{"compound": "La3AgSiS7", "space_group": "P6_3", "system": "P incorporated on the S sublattice (P_S) (site 1 of 3), x_P = 7.14%", "method": "HSEsol", "calculated widest gap near the Fermi level [eV]": 1.889, "calculated gap between filled and empty levels [eV]": 0.000, "net spin moment of the cell [μB]": 1, "largest spin moment on one atom [μB]": 0.318}
{"compound": "PtS2", "space_group": "P-3m1", "system": "sheet, 5 layers", "method": "r2SCAN meta-GGA", "hole mass (harmonic mean over directions) [m_e]": 1.236}
{"compound": "ordered InTe0.5Se0.5", "space_group": "P4/mmm", "method": "DFT (PBE)", "bulk modulus [GPa]": 44}
{"compound": "GaAl5As4Sb2", "space_group": "P1", "system": "neutral As-on-Al antisite (site 3 of 5), 24-atom cell, from the pure elements", "method": "SCAN", "remark": "doubtful: it includes the strain energy of another functional's geometry", "formation energy [eV]": 2.36}
{"compound": "Co2AgCu intermetallic", "space_group": "P4mm", "method": "DFT (PBE)", "lattice constant a [Å]": 2.687, "lattice constant c [Å]": 7.193, "density [g/cm³]": 9.251, "mean distance to the nearest neighbour [Å]": 2.499, "shortest distance between two atoms [Å]": 2.378}
{"compound": "ThRh3 intermetallic", "space_group": "Pm-3m", "system": "neutral Th-on-Rh antisite (Th_Rh), 32 atoms/cell", "method": "r2SCAN meta-GGA", "density of states within about 0.4 eV of the Fermi level [states/eV per atom]": 0.777}
{"compound": "magnesium silicon nitride (MgSiN2)", "space_group": "P3m1", "system": "(11-20) surface, 9.3 Å thick", "method": "DFT (PBEsol)", "ionization potential [eV]": 4.71}
{"compound": "AuAg3 intermetallic", "space_group": "R-3m", "system": "(11-20) surface, 5.9 Å thick", "method": "PET-OMat-S (machine-learned potential)", "surface energy [J/m²]": 0.85}
{"compound": "manganese monoantimonide (MnSb)", "space_group": "P6_3/mmc", "system": "(11-20) surface, 6.0 Å thick", "method": "DFT (PBEsol)", "density of states within about 0.4 eV of the Fermi level [states/eV per atom]": 0.703, "spin polarisation near the Fermi level [%]": -3.11, "largest spin moment on one atom [μB]": 3.415}
{"compound": "niobium tungsten selenide NbW3Se8", "space_group": "P-6m2", "system": "I incorporated on the Se sublattice (I_Se) (site 2 of 4), 1 in every 24 substituted", "method": "r2SCAN+rVV10", "lattice constant a [Å]": 3.346, "lattice constant c [Å]": 26.23, "mean distance from the doped site to its 3 nearest neighbours [Å]": 2.804, "change in volume per atom [%]": 0.805}
{"compound": "(100) KO3Cl surface", "space_group": "Pnma", "system": "6.9 Å thick", "method": "DFT (PBE)", "ionization potential [eV]": 6.57}
{"compound": "CaAg", "space_group": "R-3m", "method": "PBE+D3(BJ)", "calculated band gap [eV]": 0.00}